FeSi-type RuGe, lithium substituting for ruthenium, 1 of 16 replaced by r2SCAN meta-GGA → calculated energy gap between occupied and unoccupied states 0.000 eV
NbCoSi (space group F-43m, No. 216), iron substituting for cobalt, 1 of 16 replaced by HSE06 hybrid DFT → calculated energy gap between occupied and unoccupied states 0.000 eV
low-pressure Mg3BN3, manganese substituting for magnesium (3-fold site), 1 of 24 replaced by HSE06 hybrid DFT → calculated energy gap between occupied and unoccupied states 1.230 eV, net spin magnetic moment per cell 5 Bohr magnetons, maximum atom-resolved spin moment 4.388 Bohr magnetons
Ta2O5 (space group Cmmm), Mg substituting for Ta, 1 in 8 by DD-RSH-CAM → calculated energy gap between occupied and unoccupied states 1.491 eV, net spin magnetic moment per cell 3 Bohr magnetons, maximum atom-resolved spin moment 0.893 Bohr magnetons
InGa4NAs4 (space group R3m, No. 160), neutral gallium vacancy defect (site 1 of 4), calculated in a cell of 40 atoms by SCAN+rVV10 (remark: doubtful: the moment doesn't fit the electron count, so bands are partly filled on this k-mesh) → calculated energy gap between occupied and unoccupied states 0.000 eV
stannite Cu2CdSnS4 (space group I-42m), Nb substituting for Cd, 1 in 4 by HSE06 hybrid DFT → calculated energy gap between occupied and unoccupied states 0.000 eV
Sn4Ge2STe5 (space group P3m1, No. 156), antimony substituting for tellurium (site 5 of 5), 1 of 20 replaced by HSE06 hybrid DFT → calculated energy gap between occupied and unoccupied states 0.000 eV
Ba2Ag2SeTeF2 (space group P4mm), neutral H interstitial, 32-atom cell by AM05 → calculated energy gap between occupied and unoccupied states 0.274 eV
In4NPAs2 (space group Pm) by r2SCAN+D4 → calculated energy gap between occupied and unoccupied states 0.000 eV
Zn3S2Te (space group P63mc, No. 186), antimony substituting for tellurium, 1 of 6 replaced by WC → calculated energy gap between occupied and unoccupied states 0.000 eV
GaAlPSb (space group Pm, No. 6) by AM05 → calculated energy gap between occupied and unoccupied states 0.019 eV
TiSn3S4Se4 (space group C2, No. 5), phosphorus substituting for selenium (site 1 of 2), 1 of 8 replaced by optPBE-vdW → calculated energy gap between occupied and unoccupied states 0.000 eV
AlB4P3As2 (space group R3m, No. 160) by DFT (PBEsol) → calculated energy gap between occupied and unoccupied states 0.000 eV
HfSnS2Se2 (space group P3m1, No. 156), lead substituting for tin (next to 6 Se), 1 of 8 replaced by HSE06+D3(BJ) → calculated energy gap between occupied and unoccupied states 0.484 eV
Zr2Sn3S5Se5 (space group P3m1), As substituting for Se (site 5 of 5), 1 in 15 by HSE06+D3(BJ) → calculated energy gap between occupied and unoccupied states 0.000 eV
Ga8As5Sb3 (space group Pmm2), neutral Sb vacancy (site 1 of 2), 32-atom cell by HSE06 hybrid DFT → calculated energy gap between occupied and unoccupied states 0.000 eV
SnGe5Se5Te (space group P3m1, No. 156), bismuth substituting for tin, 1 of 4 replaced by DFT-LDA → calculated energy gap between occupied and unoccupied states 0.000 eV
chalcopyrite AgGaS2 (space group I-42d), Pb substituting for Ga, 1 in 16 by RS-DDH → calculated energy gap between occupied and unoccupied states 0.782 eV, net spin magnetic moment per cell 1 Bohr magnetons, maximum atom-resolved spin moment 0.137 Bohr magnetons
CoMn2TiO6 (space group R3, No. 146), cadmium substituting for manganese (site 1 of 2), 1 of 8 replaced by r2SCAN meta-GGA → calculated energy gap between occupied and unoccupied states 0.185 eV
W3Se2Te4 (space group P-6m2, No. 187), iodine substituting for selenium, 1 of 8 replaced by HSEsol → calculated energy gap between occupied and unoccupied states 0.000 eV
Sr4Sn4O11 (space group Pm, No. 6), arsenic substituting for tin (5-fold site), 1 of 8 replaced by HSE06 hybrid DFT → calculated energy gap between occupied and unoccupied states 0.000 eV
chalcopyrite CuGaS2 (space group I-42d, No. 122), boron substituting for copper, 1 of 8 replaced by r2SCAN+rVV10 → calculated energy gap between occupied and unoccupied states 0.000 eV
BeAg2SnS4 (space group I-42m, No. 121), bismuth substituting for tin, 1 of 4 replaced by r2SCAN meta-GGA → calculated energy gap between occupied and unoccupied states 0.000 eV
corundum-type In2O3, gold substituting for indium, 6.25% Au substitution by r2SCAN meta-GGA → calculated energy gap between occupied and unoccupied states 0.639 eV
Sn2Ge3STe4 (space group Cm, No. 8) by DFT (PBEsol) → calculated energy gap between occupied and unoccupied states 0.199 eV
SrCaGe (space group P31m), La substituting for Sr, 1 in 9 by HSE06 hybrid DFT → calculated energy gap between occupied and unoccupied states 0.000 eV
Zr2N2Se (space group P63/mmc, No. 194), phosphorus substituting for nitrogen, 1 of 16 replaced by DFT-LDA → calculated energy gap between occupied and unoccupied states 0.000 eV
IrAs3 (space group Im-3, No. 204), lead substituting for arsenic, 1 of 24 replaced by SCAN+rVV10 → calculated energy gap between occupied and unoccupied states 0.000 eV
Cu2SiS3 (space group Cmc21), Br substituting for S (next to 3 Cu and 1 Si), 1 in 18 by PBEsol+D3 → calculated energy gap between occupied and unoccupied states 0.000 eV
Ca2AgO6I (space group R3, No. 146) by HSE06 hybrid DFT → calculated energy gap between occupied and unoccupied states 2.881 eV
Sr3VSi2O8 (space group P-3m1, No. 164), arsenic substituting for silicon, 1 of 6 replaced by DD-RSH-CAM → calculated energy gap between occupied and unoccupied states 2.644 eV, net spin magnetic moment per cell 8 Bohr magnetons, maximum atom-resolved spin moment 2.326 Bohr magnetons
KO2Cl (space group Cmcm, No. 63), phosphorus substituting for oxygen, 6.25% P substitution by GW (G0W0 from r2SCAN) → calculated energy gap between occupied and unoccupied states 3.069 eV